First-principles data

formula; space group; case; functional; E_surf [J m⁻²]
sodium chromium oxide (NaCr₃O₈); C2/m, No. 12; (001) facet, outermost layer half a plane of Na, subsurface O; r2SCAN+U; 0.3
Au-Hf-Al compound Au₂HfAl; Fm3̄m, No. 225; (100) facet, outermost layer half a plane of Au, subsurface HfAl; DFT (r2SCAN); 1.7
C₂PSe₃Y₆ (201̄); C2/m, No. 12; outermost layer half a plane of Se, subsurface 2 Y; DFT (r2SCAN); 1.3
sodium yttrium bromide (Na₃YBr₆); P2₁/c, No. 14; (010) facet, outermost layer half a plane of Br, subsurface half a plane of Br, Na, Br, NaY, Br, Na, 2 Br, 2 Br and Na; r2SCAN+rVV10; 0.3
AgCaGe₂O₆ (110); C2/c, No. 15; outermost layer O, subsurface Ca; DFT (r2SCAN); 0.6
lanthanum tin oxide (La₃SnO₆); R3̄, No. 148; (0001) facet, outermost layer half a plane of Sn, subsurface 3 O; DFT (r2SCAN); 0.6
MgSb2O6; P42/mnm; (101) surface, ending in half a plane of O over half a plane of Mg, half a plane of O and O; DFT (r2SCAN); 1.6
Ag₂GeSTe₂ (100); Cmc2₁, No. 36; outermost layer Te, subsurface Ag; r2SCAN+rVV10; 0.2
zinc cobalt oxide (Zn₄CoO₅); P3m1, No. 156; (112̄0) facet, outermost layer Zn₄CoO₅, subsurface Zn₄CoO₅, pattern: 1 of 2 that end so; r2SCAN+U; 1.2
chromium rhodium telluride (CrRh₂Te₄); C2/m, No. 12; (201̄) facet, outermost layer Te, subsurface Rh; DFT (r2SCAN); 0.3
iron rhodium selenide (FeRh₂Se₄); C2/m, No. 12; (100) facet, outermost layer half a plane of Fe, subsurface 2 Se; DFT (r2SCAN); 0.5
In₄P₆S₁₈ (101̄); P2₁/c, No. 14; outermost layer S (out of In₂P₂S₆), subsurface PS₃ (out of InP₂S₆), InPS₃ (out of InP₂S₆), In₂P₂S₅ (out of In₂P₂S₆) and InP₂S₆; r2SCAN+rVV10; 0.3